Simulation summary

At the DFT-PBE level, monoclinic W3Ge2Si4 (001) in No. 12 (d_slab = 18.0 Å) shows a density of states within about 0.2 eV of the Fermi level of 0.390 states/eV per atom.
According to DFT-PBEsol, hexagonal Ag3Cd in No. 194 has a density of states within about 0.2 eV of the Fermi level of 0.226 states/eV per atom.
At the RPBE level, cubic VCo2Si (110) in No. 225 (d_slab = 8.0 Å) shows a density of states within about 0.2 eV of the Fermi level of 0.741 states/eV per atom, a spin polarisation near the Fermi level of 46.17 % and a largest spin moment on one atom of 0.932 μB.
According to DFT-PBEsol, tetragonal Na3In (100) in No. 139 (d_slab = 7.3 Å) (remark: doubtful) has a density of states within about 0.2 eV of the Fermi level of 0.553 states/eV per atom.